compound & space group & system & theory & remark & result \\
\hline
the aqueous oxidation of the Ge-Ge bond of GeH2(GeH3)-GeH3 (a cluster model of germanium) by H2O2 & - & 4 further explicit waters, etchant at 1 mol/L, one-step oxidation & PBE0-D3(BJ)/SMD//B3LYP-D4 & this method missed its lab check; another saddle is lower in this method; ωB97M-V's barriers for Ge and SiGe are far above those from measured etch rates & Gibbs free energy barrier at 25 °C (largest rise from the reactants or any preceding minimum) 155.7 kJ mol⁻¹; decadic logarithm of the Eyring–Polanyi rate per bond in s⁻¹ at 25 °C with etchant at 1 mol dm⁻³ -14.5 \\
the reaction AlCl3* → AlCl2* + Cl* on Al-terminated RuAl(100) precovered with 2.5 Me-amd per nm² & - & 1.61 nm² cell, Me-amd: N,N'-dimethylacetamidinate & harmonic transition-state theory on rev-vdW-DF2 & this method missed its lab check on clean surfaces' barriers; the layer rearranges into a higher form than its reference, and a lower one may exist; the barrier may be too high, as the path starts above the reactants' lowest state; the saddle has no imaginary mode on a rigid slab; may be too fast, as any rise to the separated fragments isn't counted & log10 k$_{fwd}$ (s⁻¹) at 200 °C 7.3; log10 k$_{fwd}$ (s⁻¹) at 300 °C 8.2; log10 k$_{fwd}$ (s⁻¹) at 400 °C 8.8 \\
anatase TiO$_{2}$ & I4$_{1}$/amd & Mn substitutional on Ti (MnTi), N↑ − N↓ equivalent to 2 μB at q = +1 and 3 μB at q = 0 & DFT (r2SCAN) & the same atoms are lower as another defect; the spin is unsure; may be a broken-symmetry spin state; such barriers missed their lab check, and real ones can be far lower & classical electron capture barrier at charge +1 from the configuration coordinate diagram 0.62 eV \\
(0001) facet of LaF$_{3}$ & - & reaction La* + 3 F* + 2 NH3(g) → La vacancy + LaF(NH2)2(g) + 2 HF(g) at a top La atom (originally bonded to 9 F), periodic surface cell, 1.33 nm² in area & ωB97M-V//r2SCAN+rVV10 & r2SCAN+rVV10 missed its lab check on which materials etch & net reaction energy per atom removed 9.58 eV \\
reaction Ru(PhEt)(chd)* → Ru(cyclo[C(CH2CH2)CHCHCHCHCH])(chd)* + H* on Ru(10-15) precovered with 5.9 CO per nm² & - & 1.69 nm² cell, PhEt: ethylbenzene, chd: 1,3-cyclohexadiene & rev-vdW-DF2 & this method missed its lab check on clean surfaces' barriers & apparent activation energy relative to the gas-phase reactant -3.72 eV; transition-state destabilization relative to the clean surface, both energies referenced to the gas (positive = less stable) 1.31 eV \\
Cl-terminated Ge(100)-(2×1) (one Cl per dimer atom) & - & etch step (*Ge)GeCl3 + HF(g) → *GeH + GeCl3F(g) (HF breaking the last Ge-Ge back bond; once the site has reacted with 2 Cl2), simulation box with 1.28 nm² in-plane area & r2SCAN+rVV10 & includes the strain of a crowded layer; may include the relief of strain in an etched pit & ΔE$_{ZPE}$ (separated reactants → separated products) 0.00 eV \\
amorphous In-Ga mixed oxide with a molar In-to-Ga ratio of 1:5 & - & O atom (bonded to 1 In and 2 Ga; 3.23 Å from the defect) at an O vacancy (charge +2; the missing O was bonded to 1 In and 2 Ga; nearest metals Ga at 2.4 Å, Ga at 2.6 Å, In at 2.6 Å, In at 3.0 Å and Ga at 3.1 Å) & DFT (r2SCAN) & such values missed their lab check; a learned potential made the glass; includes a lasting rearrangement of the glass & ¹⁷O quadrupole coupling constant (C_Q) 3.78 MHz; quadrupole asymmetry parameter η 0.34 \\
cubic gallium antimonide GaSb & F$\bar{4}$3m & compressive loading in the [100] direction, uniaxial stress state & DFT (r2SCAN) & - & (V − V$_{0}$)/V$_{0}$ at 12% strain in compression -4.0 %; (V − V$_{0}$)/V$_{0}$ at 14% strain in compression -4.5 %; (V − V$_{0}$)/V$_{0}$ at 16% strain in compression -5.1 %; (V − V$_{0}$)/V$_{0}$ at 18% strain in compression -5.6 %; (V − V$_{0}$)/V$_{0}$ at 20% strain in compression -6.2 % \\